DFT results

r2SCAN+U gives VSbO5 in C2/c, monoclinic a calculated minimum direct band gap of 2.52 eV and a calculated band gap including spin-orbit coupling of 2.42 eV. r2SCAN+rVV10 predicts that Zn5SeS4 in R3m, rhombohedral has a donor level depth EC − ED (hydrogenic model) of 35.9 meV, a hydrogenic donor radius of 23.2 angstrom and an effective static dielectric constant seen by a point charge of 8.6. HSE06 with spin-orbit coupling where it matters, over all directions predicts that AgSbTeO6 in P-31c, trigonal has a conduction-band effective mass of 0.35 m_0. r2SCAN, for its lowest face gives CuHfGe in I4/mmm, tetragonal a γs of 1.55 J/m^2 and a Φ of 4.55 eV.